DFT results

With r2SCAN, we obtain for an In atom (neighbours O at 2.07, 2.11, 2.15, 2.15 and 2.16 Å; nearest metal Ga at 3.03 Å; 2.21 Å from the defect) at an O vacancy (charge +2; the missing O was bonded to 4 In; nearest metals In at 2.2 Å, In at 2.4 Å, In at 2.6 Å, In at 2.7 Å and In at 3.5 Å) in In-Ga-O in the amorphous phase (In:Ga at. ratio 2:1) (remark: such values missed their lab check, which had only other elements; a learned potential made the glass) a ¹¹⁵In quadrupolar coupling constant C_Q of 279 MHz and an electric field gradient asymmetry parameter of 0.66.
With HSE06 on r2SCAN geometries, we obtain for an In atom (bonded to 5 O at 2.11 to 2.19 Å) in amorphous In-Ga oxide (In:Ga = 3:1) (defect-free, quenched sample 6) (remark: such values missed their lab check, which had only other elements; a learned potential made the glass) a ¹¹⁵In quadrupolar coupling constant C_Q of 269 MHz.
Calculations on an In atom (bonded to 4 O at 2.00 to 2.12 Å) in amorphous In2O3 (a-In2O3) (melt-quench model no. 7, without defects) with HSE06 on r2SCAN geometries (remark: such values missed their lab check, which had only other elements; a learned potential made the glass) yield a ¹¹⁵In quadrupolar coupling constant C_Q of -214 MHz.
With r2SCAN, we obtain for an In atom (bonded to 6 O; 3.40 Å from the defect) at interstitial H (charge -1; as H on metal; nearest metals In at 1.8 Å, In at 1.9 Å, In at 3.0 Å, In at 3.4 Å and Zn at 3.7 Å) in In-Zn-O in the amorphous phase (In:Zn at. ratio 2:1) (remark: such values missed their lab check, which had only other elements; a learned potential made the glass; usually not the lowest form at this charge; includes a lasting rearrangement of the glass) a ¹¹⁵In quadrupolar coupling constant C_Q of -171 MHz and an electric field gradient asymmetry parameter of 0.10.
Calculations on an In atom (bonded to 5 O; to 6 O without the defect; 2.04 Å from the defect) at an O vacancy (charge 0; the missing O was bonded to 2 In, 1 Ga and 1 Zn; nearest metals Ga at 1.4 Å, In at 2.0 Å, In at 2.2 Å, Zn at 2.6 Å and Ga at 3.2 Å) in amorphous In-Ga-Zn-O (In:Ga:Zn = 3:1:1) with r2SCAN (remark: such values missed their lab check, which had only other elements; a learned potential made the glass; it may ionize in a larger cell) yield a ¹¹⁵In quadrupolar coupling constant C_Q of 252 MHz and an electric field gradient asymmetry parameter of 0.37.
With HSE06 on r2SCAN geometries, we obtain for an In atom (bonded to 5 O at 2.10 to 2.37 Å) in In-Zn-O in the amorphous phase (In:Zn at. ratio 5:1) (melt-quench model no. 6, without defects) (remark: such values missed their lab check, which had only other elements; a learned potential made the glass) a ¹¹⁵In quadrupolar coupling constant C_Q of 296 MHz.
Calculations on an In atom (bonded to 6 O; 3.63 Å from the defect) at an O vacancy (charge 0; the missing O was bonded to 2 In and 1 Ga; nearest metals In at 1.5 Å, In at 1.8 Å, Ga at 2.2 Å, In at 3.6 Å and Ga at 3.7 Å) in amorphous In-Ga-Zn-O (In:Ga:Zn = 3:2:1) with HSE06 on r2SCAN geometries (remark: such values missed their lab check, which had only other elements; a learned potential made the glass; the structure isn't a minimum in HSE06) yield a ¹¹⁵In quadrupolar coupling constant C_Q of -206 MHz.
Calculations on an In atom (bonded to 5 O; 3.15 Å from the defect) at an O vacancy holding two H (charge 0; as two H on metals; the missing O was bonded to 3 In and 1 Zn; nearest metals In at 2.0 Å, In at 2.1 Å, Zn at 2.5 Å, In at 2.6 Å and Zn at 3.2 Å) in amorphous In-Ga-Zn-O (In:Ga:Zn = 2:1:3) with LAK on r2SCAN geometries (remark: such values missed their lab check, which had only other elements; a learned potential made the glass) yield a ¹¹⁵In quadrupolar coupling constant C_Q of 183 MHz.
Calculations on an In atom (bonded to 6 O; 2.55 Å from the defect) at interstitial H (charge +1; as a hydroxyl; nearest metals In at 2.5 Å, Zn at 2.5 Å, In at 2.6 Å, In at 2.8 Å and In at 3.0 Å) in amorphous In-Ga-Zn-O (In:Ga:Zn = 4:1:1) with HSE06 on r2SCAN geometries (remark: such values missed their lab check, which had only other elements; a learned potential made the glass) yield a ¹¹⁵In quadrupolar coupling constant C_Q of -317 MHz.
With r2SCAN, we obtain for an In atom (bonded to 5 O at 2.05 to 2.27 Å) in amorphous In-Zn oxide (In:Zn = 1:1) (defect-free, quenched sample 6) (remark: such values missed their lab check, which had only other elements; a learned potential made the glass) a ¹¹⁵In quadrupolar coupling constant C_Q of -301 MHz and an electric field gradient asymmetry parameter of 0.70.
With r2SCAN, we obtain for an In atom (bonded to 5 O; 3.03 Å from the defect) at interstitial H (charge +1; as a hydroxyl; nearest metals Zn at 2.5 Å, In at 2.8 Å, In at 2.9 Å, In at 2.9 Å and In at 3.0 Å) in amorphous In-Ga-Zn-O (In:Ga:Zn = 10:1:1) (remark: such values missed their lab check, which had only other elements; a learned potential made the glass; the sign means little, as η is near 1) a ¹¹⁵In quadrupolar coupling constant C_Q of -190 MHz and an electric field gradient asymmetry parameter of 0.97.
Calculations on an In atom (bonded to 6 O; 3.77 Å from the defect) at an O vacancy (charge +2; the missing O was bonded to 2 In and 1 Ga; nearest metals In at 1.4 Å, In at 2.5 Å, Zn at 2.9 Å, Ga at 3.0 Å and Zn at 3.3 Å) in amorphous In-Ga-Zn-O (In:Ga:Zn = 5:1:3) with r2SCAN (remark: such values missed their lab check, which had only other elements; a learned potential made the glass; includes a lasting rearrangement of the glass) yield a ¹¹⁵In quadrupolar coupling constant C_Q of -335 MHz and an electric field gradient asymmetry parameter of 0.64.